DFT results

With r2SCAN shifted to the HSE06 gap, we obtain for CrPuO6H2 (P-1, No. 2) a theoretical onset above band gap of 0.05 eV, an onset of direct absorption at 10 per μm of 1.48 eV, a direct absorption at 589 nm of 25 per μm and an efficiency of an ideal solar cell 0.5 μm thick by direct absorption of 31.9 %.

Calculations on C16H16N2O5S (P21) with r2SCAN+rVV10 yield a theoretical least direct gap of 3.29 eV.

With r2SCAN+rVV10, we obtain for MgY3Sr3S8 (R-3m, No. 166) a mean interband ε2 from 800 to 2500 nm of 0.14.

Calculations on Au2Zr3 (P4/mmm, No. 123) with r2SCAN meta-GGA yield a permittivity at 633 nm (ε1) of -6.6 and a permittivity at 633 nm (ε2) of 16.

With r2SCAN meta-GGA, we obtain for MoW2Ta3 (Cmmm, No. 65) a formation energy of -0.13 eV per atom.

With r2SCAN meta-GGA, we obtain for MgTiZnIn (Pmmm) an elastic constant (C44) of 60.4 GPa, an elastic constant (C55) of 67.1 GPa and an elastic constant (C66) of 66.9 GPa.

Calculations on MoInBaF6 (P-3, No. 147) with r2SCAN+U yield a hole mass (in the ab plane) of 3.4 m_e and a hole mass (along c) of 4.5 m_e.

With r2SCAN+rVV10, we obtain for C18H14ClF3O2 (P21) a formation energy of -0.30 eV per atom.

Calculations on BiIn3Mg (P-1, No. 2) with r2SCAN+rVV10 yield a nearest neighbours (Mg–In) of 3.12 Å, a nearest neighbours (Mg–Bi) of 3.13 Å and a nearest neighbours (In–In) of 3.14 Å.

Calculations on Sc4AgIn3 (P4/mmm) with r2SCAN meta-GGA yield a reflectance (450 nm) of 50 %, a reflectance (550 nm) of 50 %, a reflectance (633 nm) of 49 % and a reflectance (650 nm) of 50 %.

With r2SCAN meta-GGA, we obtain for CuPt9Sb2 (P4/mmm, No. 123) a nearest neighbours (Pt–Cu) of 2.73 Å, a nearest neighbours (Pt–Pt) of 2.73 Å and a nearest neighbours (Pt–Sb) of 2.76 Å.

With r2SCAN meta-GGA, we obtain for Zr2Ru (Cmcm) a shear modulus of 66.7 GPa, a Young's modulus of 173 GPa, a Poisson ratio of 0.29, a density of 8.23 g/cm³, a hydrostatic bulk modulus of 139 GPa and a universal anisotropy index of 0.33.